First-principles data

amorphous HfO2 with 6.7 OH per nm², reaction O-H* + Mo(NMe2)4 → O-Mo(NMe2)3* + HNMe2 (Mo(NMe2)4 = tetrakis(dimethylamido)molybdenum), 1.19 nm² cell, gas at 10 Pa
functional: transition-state theory on rev-vdW-DF2//r2SCAN+rVV10
remark: not checked against measurements; one patch of a glass that a learned potential made; the path was followed in a higher electronic state
E$_{a}$ for desorption of the gaseous product (Arrhenius, 250 °C): 0.61 eV
log10(k$_{des}$/s⁻¹) of the gaseous product at 250 °C: 12.2